CoCaSrH5 in No. 44; r²SCAN; ρ 3.37 g/cc; energy relative to competing phases 41 meV per atom; cohesive energy Ec 3.07 eV/atom